First-principles data

When the Si–O complex (Si_Hf–O_i) in HfZrO4 in Pc (polar orthorhombic phase, Hf and Zr in alternate (001) planes, charge -1, spin 1/2, about C1 symmetry, nucleus: O with 2 Zr at 2.03 to 2.18 Å and 1 Hf at 2.12 Å, 4.57 Å from the atom with the most spin) is calculated with DD-PBE0 on HSE06 geometries (remark: this charge is never the stable one), the isotropic ¹⁷O hyperfine coupling a is -4.33 MHz, the axial ¹⁷O hyperfine coupling b (A∥ = a + 2b) is -3.30 MHz, the quadrupole coupling eQVzz/h of ¹⁷O is 1.55 MHz and the net spin on the atom (in its Voronoi cell) is 0.018 electrons.
We ran HSE on C in an interstitial position (C_i) in β-Ga2O3 in C2/m (charge +1, spin 1/2, about C1 symmetry, nucleus: O with 1 C at 1.34 Å and 2 Ga at 1.93 to 2.05 Å, 1.34 Å from the atom with the most spin) (remark: this charge is never the stable one) and found that its isotropic ¹⁷O hyperfine coupling a is -5.52 MHz, its axial ¹⁷O hyperfine coupling b (A∥ = a + 2b) is -14.3 MHz, its net spin on the atom (in its Voronoi cell) is 0.077 electrons, its net s spin on the atom (in its PAW sphere) is 0.001 electrons and its net p spin on the atom (in its PAW sphere) is 0.047 electrons.
When the Y–Li complex (Y_Hf–Li_i) in monoclinic HfO2 (charge -1, spin 1/2, about C1 symmetry, nucleus: O with 4 Hf at 2.11 to 2.25 Å, 2.14 Å from the atom with the most spin) is calculated with PBEsol on HSE06 geometries (remark: this charge is never the stable one), the isotropic ¹⁷O hyperfine coupling a is -0.89 MHz, the axial ¹⁷O hyperfine coupling b (A∥ = a + 2b) is -6.04 MHz, the quadrupole coupling eQVzz/h of ¹⁷O is -0.60 MHz and the net spin on the atom (in its Voronoi cell) is 0.078 electrons.
When Ga on Mg's site next to a vacancy of Mg in MgO in Fm-3m (charge 0, spin 1/2, about Cs symmetry, nucleus: O with 5 Mg at 2.00 to 2.05 Å, 3.05 Å from the atom with the most spin) is calculated with r2SCAN on HSE06 geometries (remark: HSE06, which gave the structure, may spread the hole too far; in a test radical the isotropic part was over 25% off the all-electron value), the isotropic ¹⁷O hyperfine coupling a is -6.43 MHz and the axial ¹⁷O hyperfine coupling b (A∥ = a + 2b) is -9.50 MHz.
When Zr-site Co (CoZr) in m-ZrO2 (charge +2, spin 5/2, about C1 symmetry, nucleus: O with 1 Co at 1.73 Å and 2 Zr at 2.26 Å, 1.73 Å from the atom with the most spin) is calculated with r2SCAN on HSE06 geometries (remark: a lower, rearranged state exists; the ground state is unsure; in a test radical the isotropic part was over 25% off the all-electron value), the isotropic ¹⁷O hyperfine coupling a is -11.8 MHz and the axial ¹⁷O hyperfine coupling b (A∥ = a + 2b) is -6.61 MHz.
We ran DD-PBE0 on HSE06 geometries on S on O's site next to a vacancy of O in wurtzite ZnO in P63mc (charge +1, spin 1/2, about Cs symmetry, nucleus: O with 4 Zn at 1.93 to 2.00 Å, 3.71 Å from the atom with the most spin, mean of 2 alike) (remark: this charge is never the stable one) and found that its isotropic ¹⁷O hyperfine coupling a is -12.8 MHz, its axial ¹⁷O hyperfine coupling b (A∥ = a + 2b) is -3.49 MHz, its quadrupole coupling eQVzz/h of ¹⁷O is -0.87 MHz and its net spin on the atom (in its Voronoi cell) is 0.022 electrons.
We ran r2SCAN on HSE06 geometries on the N–vacancy complex (NO–VY) in bixbyite Y2O3 (charge 0, spin 1, on the Y site with 6 O at a mean 2.28 Å, about C1 symmetry, nucleus: O with 1 N at 1.26 Å and 2 Y at 2.61 to 2.63 Å, 1.26 Å from the atom with the most spin) (remark: in a test radical the isotropic part was over 25% off the all-electron value) and found that its isotropic ¹⁷O hyperfine coupling a is -40.3 MHz and its axial ¹⁷O hyperfine coupling b (A∥ = a + 2b) is 24.9 MHz.
When Mg on Al's site next to Si on Al's site in alpha-Al2O3 in R-3c (charge +1, spin 1/2, about C1 symmetry, nucleus: O with 4 Al at 1.88 to 2.04 Å, 2.47 Å from the atom with the most spin) is calculated with HSE, the isotropic ¹⁷O hyperfine coupling a is -21.4 MHz, the axial ¹⁷O hyperfine coupling b (A∥ = a + 2b) is -29.2 MHz, the quadrupole coupling eQVzz/h of ¹⁷O is -1.32 MHz, the field-gradient asymmetry η is 0.80, the net spin on the atom (in its Voronoi cell) is 0.169 electrons and the net s spin on the atom (in its PAW sphere) is 0.004 electrons.
We ran r2SCAN on HSE06 geometries on the Hf–Cu complex (Hf_Si–Cu_i) in alpha-quartz SiO2 (charge +2, spin 1/2, about C1 symmetry, nucleus: O with 2 Si at 1.68 Å and 1 Cu at 1.92 Å, 1.92 Å from the atom with the most spin) (remark: in a test radical the isotropic part was over 25% off the all-electron value) and found that its isotropic ¹⁷O hyperfine coupling a is -32.5 MHz and its axial ¹⁷O hyperfine coupling b (A∥ = a + 2b) is -11.3 MHz.
When La-site Zn (ZnLa) in hexagonal La2O3 (charge 0, spin 1/2, about Cs symmetry, nucleus: O with 4 La at 2.38 to 2.46 Å, 2.97 Å from the atom with the most spin, mean of 2 alike) is calculated with DD-PBE0 on HSE06 geometries (remark: a lower, rearranged state exists), the isotropic ¹⁷O hyperfine coupling a is -2.26 MHz, the axial ¹⁷O hyperfine coupling b (A∥ = a + 2b) is -3.87 MHz, the quadrupole coupling eQVzz/h of ¹⁷O is -0.69 MHz and the net spin on the atom (in its Voronoi cell) is 0.020 electrons.
We ran PBEsol on HSE06 geometries on Ti-site Co (CoTi) in anatase (TiO2) (charge +1, spin 1, about Cs symmetry, nucleus: O with 1 Co at 1.90 Å and 2 Ti at 1.92 to 1.98 Å, 1.9 Å from the atom with the most spin, mean of 2 alike) (remark: a lower, rearranged state exists; another electronic state than HSE06's) and found that its isotropic ¹⁷O hyperfine coupling a is -1.03 MHz, its axial ¹⁷O hyperfine coupling b (A∥ = a + 2b) is 0.99 MHz, its quadrupole coupling eQVzz/h of ¹⁷O is -5.58 MHz and its net spin on the atom (in its Voronoi cell) is -0.017 electrons.
We ran HSE on the F–vacancy complex (FO–VGe) in quartz-type GeO2 (charge 0, spin 1/2, about C1 symmetry, nucleus: O with 1 Ge at 1.77 Å, with the most spin) and found that its isotropic ¹⁷O hyperfine coupling a is -36.6 MHz, its axial ¹⁷O hyperfine coupling b (A∥ = a + 2b) is -138 MHz, its quadrupole coupling eQVzz/h of ¹⁷O is -14.8 MHz, its field-gradient asymmetry η is 0.87, its net spin on the atom (in its Voronoi cell) is 0.958 electrons and its net s spin on the atom (in its PAW sphere) is 0.012 electrons.